Relaxed structures from a DFT study of interstitial B at the threading edge (a-type) dislocation in SiC (P63mc)

They can include metastable forms and reference structures, such as a clean host or a free molecule. Learned potentials proposed many of the starting structures, and made any amorphous part.

The defect in the perfect supercell (BC240Si240, charge +1), relaxed in r2SCAN:
481
Lattice="15.3883 -15.992 0 15.3883 15.992 0 0 0 10.0766" pbc="T T T"
Si 10.765 -7.992 -0.001
Si 6.153 -5.338 0.007
Si 9.228 -5.331 0.001
Si 12.306 -5.329 -0.001
Si 21.544 -5.329 -0.001
Si 24.622 -5.331 0.001
Si 4.613 -2.67 0.003
Si 7.69 -2.667 0
Si 10.767 -2.667 0
Si 13.846 -2.667 0
Si 16.925 -2.667 0
Si 20.004 -2.667 0
Si 23.083 -2.667 0
Si 26.16 -2.667 0
Si 12.307 -0.005 0
Si 15.386 -0.007 0.001
Si 18.464 -0.006 0.001
Si 21.543 -0.005 0
Si 10.77 2.661 0
Si 13.847 2.656 0.003
Si 16.925 2.654 0.004
Si 20.003 2.656 0.003
Si 23.08 2.661 0
Si 9.234 5.331 -0.001
Si 12.308 5.32 0.004
Si 15.385 5.315 0.007
Si 18.465 5.315 0.007
Si 21.542 5.32 0.004
Si 24.616 5.331 -0.001
Si 7.696 8 -0.001
Si 10.771 7.992 0.003
Si 13.845 7.978 0.01
Si 16.925 7.974 0.014
Si 20.006 7.978 0.009
Si 23.079 7.992 0.003
Si 15.378 10.636 0.029
Si 18.472 10.636 0.029
Si 12.309 10.654 0.007
Si 13.849 13.322 0.003
Si 16.925 13.326 0.007
C 15.348 -15.952 1.824
C 3.113 0.04 1.824
C 13.834 -13.303 1.872
C 16.925 -13.312 1.879
C 12.3 -10.648 1.882
C 15.383 -10.648 1.881
C 18.467 -10.648 1.881
C 10.764 -7.991 1.887
C 13.844 -7.988 1.885
C 16.925 -7.988 1.884
C 20.006 -7.988 1.885
C 6.149 -5.336 1.897
C 9.226 -5.33 1.889
C 12.304 -5.328 1.888
C 15.385 -5.327 1.887
C 18.465 -5.327 1.887
C 21.546 -5.328 1.888
C 24.625 -5.33 1.889
C 4.606 -2.669 1.898
C 7.686 -2.666 1.888
C 10.765 -2.666 1.888
C 13.845 -2.666 1.888
C 16.925 -2.666 1.888
C 20.005 -2.666 1.888
C 23.085 -2.666 1.888
C 26.164 -2.666 1.888
C 6.153 0.007 1.881
C 9.228 -0.001 1.886
C 12.306 -0.004 1.888
C 15.385 -0.005 1.889
C 18.465 -0.005 1.889
C 21.544 -0.004 1.888
C 24.622 -0.001 1.886
C 27.697 0.007 1.881
C 4.627 2.689 1.872
C 7.695 2.67 1.884
C 10.769 2.661 1.888
C 13.846 2.657 1.891
C 16.925 2.656 1.892
C 20.004 2.657 1.891
C 23.081 2.661 1.888
C 26.155 2.67 1.884
C 6.162 5.344 1.882
C 9.234 5.331 1.888
C 12.308 5.321 1.891
C 15.386 5.317 1.895
C 18.464 5.317 1.895
C 21.542 5.321 1.891
C 24.616 5.331 1.888
C 7.698 8.001 1.887
C 10.773 7.993 1.892
C 13.847 7.982 1.897
C 16.925 7.978 1.902
C 20.003 7.982 1.897
C 23.077 7.993 1.892
C 15.386 10.646 1.911
C 18.464 10.646 1.91
C 12.313 10.656 1.897
C 13.856 13.323 1.898
C 16.925 13.36 1.932
Si 1.537 -0.774 2.34
Si 15.368 -14.173 2.498
Si 13.837 -11.525 2.51
Si 16.925 -11.526 2.509
Si 9.229 -8.884 2.52
Si 12.303 -8.872 2.517
Si 15.384 -8.87 2.514
Si 18.466 -8.87 2.514
Si 21.547 -8.872 2.517
Si 7.693 -6.224 2.523
Si 10.767 -6.215 2.52
Si 13.845 -6.212 2.518
Si 16.925 -6.211 2.517
Si 20.005 -6.212 2.518
Si 23.083 -6.215 2.52
Si 6.153 -3.559 2.523
Si 9.228 -3.554 2.52
Si 12.306 -3.552 2.519
Si 15.385 -3.552 2.519
Si 18.465 -3.552 2.519
Si 21.544 -3.552 2.519
Si 24.622 -3.554 2.52
Si 4.617 -0.883 2.496
Si 7.692 -0.888 2.514
Si 10.768 -0.89 2.518
Si 13.846 -0.891 2.52
Si 16.925 -0.892 2.52
Si 20.004 -0.891 2.52
Si 23.082 -0.89 2.518
Si 26.158 -0.888 2.514
Si 29.233 -0.883 2.496
Si 3.093 1.819 2.498
Si 6.158 1.788 2.51
Si 9.232 1.776 2.517
Si 12.308 1.771 2.521
Si 15.386 1.769 2.522
Si 18.464 1.769 2.522
Si 21.542 1.771 2.521
Si 24.618 1.776 2.517
Si 27.692 1.788 2.51
Si 7.696 4.448 2.516
Si 10.769 4.436 2.521
Si 13.846 4.431 2.524
Si 16.925 4.429 2.526
Si 20.004 4.431 2.524
Si 23.081 4.436 2.521
Si 26.154 4.448 2.516
Si 4.625 4.467 2.51
Si 9.232 7.108 2.52
Si 12.305 7.094 2.525
Si 15.384 7.089 2.529
Si 18.466 7.089 2.529
Si 21.545 7.094 2.525
Si 16.925 9.748 2.535
Si 10.769 9.768 2.523
Si 13.84 9.752 2.531
Si 20.01 9.752 2.531
Si 12.308 12.433 2.523
Si 15.384 12.42 2.535
Si 18.466 12.42 2.535
C 1.537 -0.201 4.126
C 15.332 -14.095 4.401
C 13.828 -11.501 4.404
C 16.925 -11.509 4.403
C 9.23 -8.885 4.415
C 12.3 -8.865 4.411
C 15.383 -8.864 4.409
C 18.466 -8.864 4.409
C 21.55 -8.865 4.411
C 7.693 -6.223 4.418
C 10.765 -6.212 4.414
C 13.844 -6.21 4.412
C 16.925 -6.209 4.411
C 20.006 -6.209 4.412
C 23.085 -6.212 4.414
C 6.148 -3.558 4.418
C 9.225 -3.553 4.414
C 12.305 -3.551 4.414
C 15.385 -3.55 4.413
C 18.465 -3.55 4.413
C 21.545 -3.551 4.413
C 24.625 -3.553 4.414
C 4.593 -0.884 4.398
C 7.687 -0.89 4.408
C 10.765 -0.89 4.413
C 13.845 -0.891 4.414
C 16.925 -0.891 4.415
C 20.005 -0.891 4.414
C 23.085 -0.89 4.413
C 26.163 -0.89 4.408
C 29.257 -0.884 4.398
C 6.158 1.787 4.407
C 9.231 1.774 4.412
C 12.306 1.771 4.415
C 15.385 1.769 4.416
C 18.465 1.769 4.416
C 21.543 1.771 4.415
C 24.619 1.774 4.412
C 27.692 1.787 4.407
C 3.13 1.898 4.401
C 7.695 4.448 4.411
C 10.766 4.433 4.415
C 13.844 4.429 4.418
C 16.925 4.428 4.42
C 20.006 4.429 4.418
C 23.084 4.433 4.415
C 26.155 4.448 4.411
C 4.634 4.491 4.404
C 9.231 7.107 4.415
C 12.298 7.084 4.419
C 15.382 7.084 4.424
C 18.468 7.084 4.424
C 21.552 7.084 4.419
C 13.819 9.718 4.425
C 16.925 9.731 4.433
C 20.03 9.718 4.425
C 10.769 9.768 4.418
C 15.331 12.312 4.434
C 18.518 12.313 4.434
C 12.314 12.434 4.418
B 1.537 -1.454 4.606
Si 15.276 -15.83 5.035
Si 13.804 -13.254 5.034
Si 16.925 -13.267 5.025
Si 12.293 -10.633 5.034
Si 15.379 -10.632 5.031
Si 18.471 -10.632 5.031
Si 10.763 -7.986 5.038
Si 13.842 -7.982 5.035
Si 16.925 -7.981 5.034
Si 20.007 -7.982 5.035
Si 23.087 -7.986 5.038
Si 6.158 -5.344 5.046
Si 9.229 -5.33 5.04
Si 12.305 -5.326 5.037
Si 15.385 -5.324 5.037
Si 18.465 -5.324 5.037
Si 21.544 -5.326 5.037
Si 24.621 -5.33 5.04
Si 4.613 -2.681 5.048
Si 7.691 -2.668 5.039
Si 10.767 -2.666 5.038
Si 13.846 -2.665 5.038
Si 16.925 -2.665 5.038
Si 20.004 -2.665 5.038
Si 23.083 -2.666 5.038
Si 26.159 -2.667 5.039
Si 6.162 0.006 5.028
Si 9.23 -0.001 5.036
Si 12.307 -0.004 5.038
Si 15.385 -0.006 5.039
Si 18.465 -0.006 5.039
Si 21.543 -0.004 5.038
Si 24.619 -0.001 5.036
Si 27.688 0.006 5.028
Si 3.186 0.162 5.035
Si 4.658 2.738 5.034
Si 7.701 2.671 5.034
Si 10.77 2.659 5.038
Si 13.846 2.654 5.041
Si 16.925 2.652 5.042
Si 20.004 2.654 5.041
Si 23.08 2.659 5.038
Si 26.149 2.671 5.034
Si 9.234 5.331 5.038
Si 12.304 5.312 5.042
Si 15.385 5.308 5.045
Si 18.466 5.308 5.045
Si 21.546 5.313 5.042
Si 24.616 5.33 5.038
Si 6.169 5.359 5.034
Si 10.769 7.989 5.042
Si 13.833 7.953 5.049
Si 20.017 7.953 5.049
Si 23.081 7.989 5.042
Si 12.303 10.648 5.046
Si 13.849 13.311 5.048
Si 16.925 7.954 5.053
Si 15.348 10.556 5.06
Si 18.502 10.556 5.06
Si 16.924 12.845 5.224
C 13.839 -13.309 6.919
C 16.925 -13.308 6.911
C 12.302 -10.651 6.923
C 15.383 -10.648 6.919
C 18.466 -10.648 6.919
C 10.765 -7.991 6.926
C 13.844 -7.989 6.923
C 16.925 -7.988 6.923
C 20.006 -7.989 6.923
C 6.15 -5.339 6.933
C 9.226 -5.33 6.928
C 12.305 -5.328 6.926
C 15.385 -5.327 6.925
C 18.465 -5.327 6.925
C 21.545 -5.328 6.926
C 24.624 -5.331 6.928
C 4.611 -2.675 6.93
C 7.687 -2.667 6.927
C 10.765 -2.667 6.926
C 13.845 -2.667 6.926
C 16.925 -2.667 6.926
C 20.005 -2.667 6.926
C 23.085 -2.667 6.926
C 26.163 -2.667 6.927
C 0.006 0.002 6.9
C 3.067 0.002 6.9
C 6.152 -0.002 6.915
C 9.228 -0.003 6.924
C 12.306 -0.005 6.927
C 15.385 -0.006 6.928
C 18.465 -0.006 6.928
C 21.544 -0.005 6.927
C 24.622 -0.003 6.924
C 27.698 -0.002 6.915
C 4.623 2.683 6.919
C 7.694 2.667 6.922
C 10.769 2.659 6.926
C 13.846 2.655 6.929
C 16.925 2.654 6.93
C 20.004 2.655 6.929
C 23.081 2.659 6.926
C 26.156 2.667 6.922
C 6.159 5.341 6.923
C 9.233 5.33 6.926
C 12.307 5.318 6.931
C 15.385 5.314 6.934
C 18.465 5.314 6.934
C 21.543 5.318 6.931
C 24.617 5.33 6.926
C 7.697 8.001 6.926
C 10.772 7.991 6.93
C 13.843 7.973 6.937
C 16.925 7.97 6.942
C 20.007 7.973 6.937
C 23.079 7.991 6.93
C 12.312 10.653 6.933
C 13.851 13.317 6.93
C 15.384 10.623 6.953
C 18.466 10.623 6.953
C 16.925 13.231 7.037
Si 15.381 -12.421 7.548
Si 18.469 -12.42 7.548
Si 1.537 0.912 7.536
Si 4.629 0.904 7.542
Si 29.221 0.904 7.542
Si 12.297 -12.425 7.555
Si 10.763 -9.767 7.557
Si 13.842 -9.762 7.553
Si 16.925 -9.761 7.552
Si 20.008 -9.762 7.553
Si 9.227 -7.107 7.56
Si 12.304 -7.103 7.557
Si 15.384 -7.101 7.555
Si 18.465 -7.101 7.555
Si 21.546 -7.103 7.557
Si 4.614 -4.46 7.57
Si 7.69 -4.446 7.561
Si 10.767 -4.442 7.559
Si 13.845 -4.441 7.557
Si 16.925 -4.441 7.557
Si 20.005 -4.441 7.557
Si 23.083 -4.442 7.559
Si 26.16 -4.446 7.561
Si 3.079 -1.794 7.556
Si 6.153 -1.779 7.558
Si 9.229 -1.779 7.558
Si 12.306 -1.78 7.558
Si 15.385 -1.781 7.558
Si 18.465 -1.781 7.558
Si 21.543 -1.78 7.558
Si 24.621 -1.779 7.558
Si 27.697 -1.779 7.558
Si 7.696 0.891 7.552
Si 10.77 0.884 7.557
Si 13.847 0.88 7.56
Si 16.925 0.879 7.56
Si 20.003 0.88 7.56
Si 23.081 0.884 7.557
Si 26.154 0.891 7.552
Si 12.308 3.543 7.561
Si 15.386 3.538 7.563
Si 18.464 3.538 7.563
Si 21.542 3.543 7.561
Si 6.165 3.567 7.555
Si 9.235 3.553 7.557
Si 24.615 3.553 7.557
Si 7.699 6.225 7.557
Si 10.772 6.213 7.56
Si 13.845 6.198 7.566
Si 16.925 6.194 7.569
Si 20.005 6.198 7.566
Si 23.078 6.213 7.56
Si 15.381 8.846 7.578
Si 18.469 8.846 7.578
Si 9.235 8.885 7.56
Si 12.309 8.872 7.565
Si 21.541 8.872 7.565
Si 13.848 11.532 7.57
Si 16.925 11.469 7.646
Si 15.383 14.197 7.556
C 12.3 -12.427 9.446
C 15.384 -12.428 9.442
C 18.466 -12.428 9.442
C 13.843 -9.766 9.447
C 16.925 -9.766 9.446
C 20.007 -9.766 9.447
C 15.384 -7.104 9.45
C 18.465 -7.104 9.45
C 3.075 -1.772 9.449
C 1.537 0.9 9.425
C 4.627 0.904 9.424
C 7.693 0.89 9.447
C 26.157 0.89 9.447
C 29.223 0.904 9.424
C 6.162 3.565 9.446
C 15.387 14.22 9.449
C 10.763 -9.768 9.45
C 9.225 -7.107 9.454
C 12.304 -7.105 9.451
C 21.546 -7.105 9.451
C 4.607 -4.449 9.465
C 7.686 -4.444 9.456
C 10.765 -4.443 9.453
C 13.845 -4.443 9.452
C 16.925 -4.443 9.451
C 20.005 -4.443 9.452
C 23.085 -4.443 9.453
C 26.164 -4.444 9.456
C 6.147 -1.777 9.453
C 9.226 -1.779 9.452
C 12.305 -1.78 9.452
C 15.385 -1.781 9.453
C 18.465 -1.781 9.453
C 21.545 -1.78 9.452
C 24.624 -1.779 9.452
C 27.703 -1.777 9.453
C 10.768 0.884 9.451
C 13.846 0.881 9.454
C 16.925 0.88 9.454
C 20.004 0.881 9.454
C 23.082 0.884 9.451
C 12.309 3.546 9.454
C 15.386 3.542 9.457
C 18.464 3.542 9.457
C 21.541 3.546 9.454
C 9.234 3.554 9.451
C 24.616 3.554 9.451
C 7.699 6.224 9.45
C 10.773 6.216 9.455
C 13.848 6.205 9.46
C 16.925 6.202 9.462
C 20.002 6.205 9.46
C 23.077 6.216 9.455
C 9.237 8.885 9.454
C 12.313 8.878 9.459
C 15.386 8.865 9.47
C 18.464 8.865 9.47
C 21.537 8.878 9.459
C 13.854 11.543 9.465
C 16.925 11.522 9.517
Si 15.367 -15.97 10.027
Si 3.095 0.022 10.027
Si 13.839 -13.309 10.061
Si 16.925 -13.311 10.061
Si 12.302 -10.65 10.071
Si 15.384 -10.648 10.069
Si 18.466 -10.648 10.069
Si 13.844 -7.989 10.073
Si 16.925 -7.988 10.072
Si 20.006 -7.989 10.073
Si 15.385 -5.328 10.075
Si 18.465 -5.328 10.075
Si 6.158 0.005 10.066
Si 9.231 -0.001 10.074
Si 24.619 -0.001 10.074
Si 27.692 0.005 10.067
Si 4.623 2.684 10.061
Si 7.697 2.67 10.072
Si 26.154 2.67 10.072
Si 6.16 5.342 10.072

The defect in the perfect supercell (BC240Si240, charge -1), relaxed in r2SCAN:
481
Lattice="15.3883 -15.992 0 15.3883 15.992 0 0 0 10.0766" pbc="T T T"
Si 10.764 -7.991 -0.001
Si 6.148 -5.335 0.005
Si 9.225 -5.329 0
Si 4.609 -2.666 0.004
Si 7.686 -2.665 -0.001
Si 15.385 -0.006 -0.001
Si 18.465 -0.006 -0.001
Si 13.845 2.657 0
Si 16.924 2.654 0.002
Si 20.003 2.656 0.001
Si 12.308 5.322 0.001
Si 15.385 5.317 0.004
Si 18.464 5.315 0.004
Si 21.541 5.321 0.002
Si 24.615 5.333 -0.001
Si 10.777 7.997 0
Si 13.848 7.982 0.005
Si 16.925 7.976 0.01
Si 20.004 7.979 0.007
Si 23.076 7.994 0.002
Si 15.385 10.638 0.022
Si 18.468 10.637 0.028
Si 12.323 10.666 0.002
Si 16.921 13.333 0.005
C 15.363 -15.96 1.834
C 3.107 0.038 1.833
C 13.835 -13.301 1.88
C 16.921 -13.31 1.885
C 12.299 -10.645 1.884
C 15.382 -10.646 1.883
C 18.465 -10.648 1.883
C 10.764 -7.988 1.887
C 13.844 -7.986 1.886
C 16.926 -7.987 1.885
C 20.008 -7.988 1.885
C 6.152 -5.337 1.895
C 9.227 -5.329 1.889
C 12.306 -5.326 1.887
C 15.386 -5.326 1.886
C 18.468 -5.327 1.886
C 21.549 -5.327 1.886
C 24.629 -5.327 1.887
C 4.612 -2.67 1.894
C 7.688 -2.666 1.887
C 10.766 -2.665 1.887
C 13.846 -2.666 1.887
C 16.927 -2.666 1.887
C 20.008 -2.666 1.887
C 23.089 -2.665 1.886
C 26.171 -2.662 1.886
C 6.152 0.005 1.88
C 9.228 -0.001 1.885
C 12.306 -0.004 1.887
C 15.385 -0.005 1.888
C 18.464 -0.006 1.888
C 21.543 -0.004 1.887
C 24.619 0.002 1.884
C 27.686 0.015 1.871
C 4.623 2.686 1.874
C 7.693 2.669 1.883
C 10.768 2.661 1.887
C 13.845 2.656 1.889
C 16.924 2.655 1.89
C 20.003 2.656 1.889
C 23.079 2.662 1.887
C 26.151 2.675 1.883
C 6.16 5.343 1.882
C 9.234 5.332 1.887
C 12.308 5.321 1.889
C 15.386 5.316 1.892
C 18.465 5.315 1.893
C 21.542 5.32 1.89
C 24.614 5.334 1.887
C 7.7 8.003 1.886
C 10.775 7.995 1.89
C 13.848 7.98 1.893
C 16.927 7.974 1.897
C 20.005 7.978 1.895
C 23.078 7.993 1.891
C 15.387 10.638 1.898
C 18.47 10.641 1.908
C 12.319 10.661 1.892
C 13.865 13.331 1.887
C 16.933 13.353 1.927
Si 1.545 -0.791 2.443
Si 15.37 -14.192 2.524
Si 13.838 -11.53 2.517
Si 16.922 -11.536 2.516
Si 9.229 -8.883 2.52
Si 12.303 -8.873 2.518
Si 15.385 -8.874 2.516
Si 18.466 -8.875 2.515
Si 21.548 -8.874 2.516
Si 7.69 -6.222 2.523
Si 10.766 -6.214 2.519
Si 13.846 -6.213 2.518
Si 16.927 -6.213 2.517
Si 20.009 -6.213 2.517
Si 23.091 -6.213 2.518
Si 6.149 -3.557 2.524
Si 9.226 -3.552 2.519
Si 12.306 -3.552 2.518
Si 15.386 -3.552 2.518
Si 18.468 -3.552 2.518
Si 21.551 -3.551 2.518
Si 24.635 -3.549 2.518
Si 4.604 -0.883 2.506
Si 7.685 -0.887 2.514
Si 10.765 -0.889 2.518
Si 13.845 -0.891 2.519
Si 16.925 -0.891 2.519
Si 20.006 -0.891 2.518
Si 23.085 -0.888 2.517
Si 26.163 -0.883 2.515
Si 29.232 -0.867 2.497
Si 3.082 1.804 2.51
Si 6.15 1.784 2.512
Si 9.227 1.776 2.516
Si 12.305 1.772 2.519
Si 15.385 1.77 2.52
Si 18.465 1.769 2.52
Si 21.544 1.772 2.519
Si 24.62 1.777 2.517
Si 27.693 1.79 2.513
Si 7.693 4.447 2.515
Si 10.768 4.437 2.519
Si 13.845 4.432 2.522
Si 16.925 4.43 2.523
Si 20.005 4.431 2.522
Si 23.082 4.437 2.52
Si 26.154 4.45 2.517
Si 4.62 4.459 2.512
Si 9.236 7.11 2.518
Si 12.308 7.097 2.522
Si 15.386 7.092 2.526
Si 18.466 7.09 2.527
Si 21.544 7.095 2.524
Si 10.781 9.777 2.521
Si 13.848 9.757 2.531
Si 16.927 9.752 2.531
Si 20.008 9.753 2.532
Si 12.329 12.446 2.529
Si 15.397 12.42 2.529
Si 18.465 12.425 2.535
C 1.544 -0.358 4.206
C 15.319 -14.102 4.414
C 13.822 -11.491 4.409
C 16.922 -11.514 4.407
C 9.23 -8.881 4.414
C 12.298 -8.858 4.412
C 15.384 -8.862 4.41
C 18.467 -8.865 4.41
C 21.551 -8.866 4.411
C 7.697 -6.225 4.417
C 10.766 -6.209 4.413
C 13.846 -6.207 4.412
C 16.927 -6.208 4.411
C 20.008 -6.209 4.411
C 23.089 -6.211 4.412
C 6.158 -3.562 4.417
C 9.23 -3.552 4.413
C 21.549 -3.55 4.412
C 12.307 -3.549 4.413
C 15.386 -3.549 4.413
C 18.467 -3.55 4.412
C 24.633 -3.55 4.413
C 4.597 -0.894 4.403
C 7.686 -0.89 4.409
C 10.765 -0.889 4.412
C 13.845 -0.89 4.413
C 16.924 -0.891 4.413
C 20.003 -0.89 4.413
C 23.078 -0.889 4.411
C 26.145 -0.883 4.409
C 29.184 -0.837 4.369
C 6.153 1.784 4.408
C 9.228 1.774 4.411
C 12.305 1.771 4.413
C 15.384 1.769 4.415
C 18.464 1.768 4.415
C 21.541 1.771 4.413
C 24.615 1.778 4.411
C 27.679 1.806 4.407
C 3.115 1.873 4.404
C 7.694 4.447 4.41
C 10.765 4.432 4.413
C 13.844 4.428 4.416
C 16.925 4.426 4.418
C 20.006 4.427 4.417
C 23.083 4.433 4.414
C 4.63 4.483 4.406
C 26.15 4.457 4.411
C 9.234 7.109 4.413
C 12.298 7.081 4.416
C 15.384 7.081 4.421
C 18.472 7.078 4.421
C 21.555 7.08 4.417
C 13.823 9.708 4.423
C 16.934 9.722 4.427
C 20.039 9.707 4.424
C 10.778 9.774 4.416
C 15.342 12.271 4.402
C 18.552 12.302 4.417
C 12.344 12.452 4.418
Si 13.809 -13.259 5.035
Si 16.909 -13.296 5.023
Si 12.293 -10.63 5.036
Si 15.379 -10.638 5.032
Si 18.465 -10.642 5.031
Si 10.764 -7.983 5.038
Si 13.844 -7.983 5.035
Si 16.926 -7.984 5.034
Si 20.008 -7.985 5.034
Si 23.089 -7.986 5.036
Si 6.158 -5.344 5.043
Si 9.229 -5.328 5.039
Si 12.306 -5.325 5.037
Si 15.387 -5.325 5.036
Si 18.468 -5.325 5.035
Si 21.55 -5.325 5.036
Si 24.631 -5.324 5.036
Si 4.611 -2.679 5.042
Si 7.689 -2.667 5.037
Si 10.766 -2.665 5.037
Si 13.846 -2.665 5.037
Si 16.927 -2.665 5.037
Si 20.009 -2.665 5.036
Si 23.093 -2.664 5.035
Si 26.186 -2.661 5.032
Si 6.144 -0.001 5.028
Si 9.224 -0.002 5.034
Si 12.304 -0.004 5.037
Si 15.385 -0.005 5.038
Si 18.465 -0.006 5.038
Si 21.543 -0.005 5.037
Si 24.617 -0.001 5.035
Si 27.676 0.022 5.02
Si 3.106 0.101 5.003
Si 4.632 2.716 5.031
Si 7.691 2.667 5.032
Si 10.765 2.658 5.036
Si 13.844 2.655 5.039
Si 16.925 2.653 5.04
Si 20.005 2.654 5.039
Si 23.082 2.659 5.037
Si 26.149 2.679 5.034
Si 9.232 5.331 5.036
Si 12.302 5.314 5.04
Si 15.385 5.311 5.042
Si 18.467 5.309 5.043
Si 21.548 5.312 5.041
Si 24.616 5.334 5.037
Si 6.162 5.352 5.033
Si 10.774 7.997 5.038
Si 13.834 7.956 5.045
Si 16.929 7.958 5.049
Si 20.02 7.952 5.047
Si 23.081 7.99 5.04
Si 12.323 10.671 5.038
Si 13.938 13.377 5.039
B 16.403 14.502 4.972
Si 15.3 -15.894 5.059
Si 15.358 10.563 5.052
Si 18.508 10.563 5.053
Si 16.974 12.836 5.202
C 13.824 -13.285 6.923
C 16.926 -13.296 6.913
C 12.296 -10.639 6.925
C 15.382 -10.643 6.922
C 18.468 -10.644 6.92
C 10.763 -7.986 6.926
C 13.844 -7.984 6.924
C 16.926 -7.986 6.923
C 20.008 -7.987 6.923
C 6.154 -5.341 6.932
C 9.227 -5.328 6.928
C 12.306 -5.326 6.926
C 15.386 -5.326 6.925
C 18.468 -5.326 6.925
C 21.549 -5.326 6.925
C 24.631 -5.326 6.926
C 4.622 -2.678 6.928
C 7.691 -2.667 6.926
C 10.767 -2.665 6.926
C 13.846 -2.666 6.926
C 16.927 -2.666 6.926
C 20.008 -2.666 6.925
C 23.089 -2.664 6.924
C 26.173 -2.66 6.923
C 3.058 -0.004 6.9
C 6.149 -0.001 6.916
C 9.227 -0.002 6.923
C 12.305 -0.004 6.926
C 15.385 -0.006 6.927
C 18.464 -0.006 6.926
C 21.543 -0.004 6.925
C 24.619 0.002 6.923
C 27.696 0.016 6.915
C 4.618 2.68 6.918
C 7.692 2.668 6.921
C 10.767 2.66 6.925
C 13.845 2.655 6.928
C 16.924 2.653 6.928
C 20.003 2.654 6.928
C 23.079 2.661 6.926
C 26.149 2.676 6.923
C 6.159 5.341 6.923
C 9.233 5.331 6.925
C 12.306 5.318 6.928
C 15.385 5.312 6.931
C 18.465 5.311 6.932
C 21.543 5.316 6.929
C 24.614 5.334 6.926
C 7.7 8.002 6.925
C 10.776 7.995 6.927
C 13.845 7.971 6.933
C 16.928 7.966 6.938
C 20.011 7.966 6.935
C 23.079 7.992 6.929
C 15.391 10.619 6.949
C 18.477 10.61 6.949
C 12.322 10.661 6.928
C 13.866 13.333 6.918
C 15.367 -15.901 6.96
C 16.975 13.198 7.064
Si 15.379 -12.425 7.549
Si 18.463 -12.423 7.546
Si 27.721 -1.767 7.547
Si 1.525 0.923 7.546
Si 4.607 0.892 7.536
Si 26.158 0.895 7.55
Si 15.425 14.236 7.45
Si 12.295 -12.416 7.555
Si 10.761 -9.762 7.557
Si 13.842 -9.762 7.554
Si 16.924 -9.764 7.552
Si 20.006 -9.764 7.553
Si 9.225 -7.105 7.559
Si 12.304 -7.102 7.556
Si 15.386 -7.103 7.555
Si 18.467 -7.103 7.555
Si 21.549 -7.102 7.555
Si 4.611 -4.459 7.566
Si 7.687 -4.444 7.559
Si 10.766 -4.441 7.557
Si 13.846 -4.441 7.556
Si 16.927 -4.442 7.556
Si 20.009 -4.441 7.556
Si 23.092 -4.439 7.556
Si 26.175 -4.435 7.556
Si 3.083 -1.798 7.559
Si 6.15 -1.779 7.554
Si 9.227 -1.778 7.556
Si 12.306 -1.78 7.557
Si 15.386 -1.781 7.557
Si 18.468 -1.781 7.557
Si 21.55 -1.78 7.556
Si 24.634 -1.775 7.553
Si 7.686 0.889 7.551
Si 10.765 0.884 7.556
Si 13.845 0.881 7.558
Si 16.925 0.879 7.559
Si 20.005 0.88 7.558
Si 23.084 0.885 7.556
Si 29.222 0.933 7.565
Si 12.306 3.545 7.558
Si 15.385 3.54 7.56
Si 18.464 3.539 7.561
Si 21.543 3.543 7.559
Si 6.155 3.561 7.553
Si 9.23 3.554 7.555
Si 24.615 3.556 7.556
Si 7.697 6.225 7.555
Si 10.773 6.218 7.558
Si 13.845 6.202 7.563
Si 16.925 6.196 7.565
Si 20.006 6.197 7.564
Si 23.077 6.215 7.559
Si 18.472 8.846 7.573
Si 9.24 8.889 7.557
Si 12.317 8.884 7.559
Si 15.384 8.854 7.572
Si 21.54 8.874 7.562
Si 16.937 11.471 7.643
Si 13.866 11.555 7.557
C 12.296 -12.421 9.449
C 15.382 -12.427 9.446
C 18.465 -12.426 9.444
C 13.842 -9.764 9.449
C 16.925 -9.764 9.448
C 20.007 -9.765 9.448
C 15.385 -7.103 9.45
C 18.467 -7.103 9.449
C 21.548 -7.103 9.45
C 24.628 -1.776 9.449
C 27.709 -1.768 9.446
C 1.543 0.907 9.437
C 4.625 0.903 9.424
C 7.692 0.891 9.446
C 26.15 0.898 9.443
C 29.214 0.914 9.446
C 6.16 3.564 9.446
C 9.233 3.555 9.45
C 7.699 6.225 9.449
C 15.4 14.226 9.416
C 10.76 -9.764 9.451
C 9.224 -7.105 9.453
C 12.304 -7.103 9.451
C 4.609 -4.45 9.462
C 7.687 -4.443 9.454
C 10.766 -4.442 9.452
C 13.846 -4.442 9.451
C 16.927 -4.442 9.451
C 20.008 -4.442 9.45
C 23.089 -4.441 9.451
C 26.17 -4.439 9.452
C 3.083 -1.77 9.455
C 6.151 -1.777 9.45
C 9.228 -1.778 9.451
C 12.306 -1.78 9.451
C 15.386 -1.781 9.452
C 18.467 -1.782 9.451
C 21.547 -1.78 9.451
C 10.768 0.885 9.45
C 13.846 0.881 9.452
C 16.925 0.879 9.453
C 20.003 0.88 9.452
C 23.079 0.886 9.45
C 12.308 3.545 9.453
C 15.385 3.54 9.455
C 18.463 3.54 9.455
C 21.54 3.545 9.453
C 24.612 3.558 9.45
C 10.774 6.218 9.453
C 13.847 6.204 9.457
C 16.925 6.199 9.459
C 20.002 6.203 9.458
C 23.075 6.218 9.454
C 9.239 8.888 9.451
C 12.316 8.882 9.455
C 15.388 8.86 9.463
C 18.466 8.86 9.466
C 21.537 8.878 9.457
C 13.862 11.549 9.455
C 16.929 11.51 9.519
Si 15.375 -15.979 10.036
Si 3.087 0.02 10.045
Si 13.838 -13.311 10.073
Si 16.922 -13.318 10.071
Si 12.301 -10.651 10.074
Si 15.383 -10.654 10.071
Si 18.465 -10.654 10.071
Si 13.845 -7.991 10.074
Si 16.926 -7.991 10.073
Si 20.008 -7.991 10.073
Si 12.305 -5.329 10.075
Si 15.386 -5.329 10.074
Si 18.468 -5.329 10.074
Si 21.55 -5.328 10.074
Si 24.632 -5.326 10.075
Si 10.765 -2.666 10.075
Si 13.846 -2.667 10.075
Si 16.927 -2.668 10.075
Si 20.009 -2.667 10.075
Si 23.092 -2.664 10.074
Si 26.176 -2.659 10.073
Si 6.149 0.005 10.066
Si 9.227 -0.001 10.073
Si 12.305 -0.004 10.075
Si 21.545 -0.004 10.075
Si 24.623 0.002 10.072
Si 27.692 0.012 10.067
Si 4.617 2.676 10.062
Si 7.692 2.669 10.071
Si 10.768 2.661 10.075
Si 23.08 2.662 10.075
Si 26.154 2.672 10.072
Si 6.158 5.339 10.071
Si 9.234 5.332 10.074
Si 7.7 8.002 10.074
Si 13.874 13.339 10.064
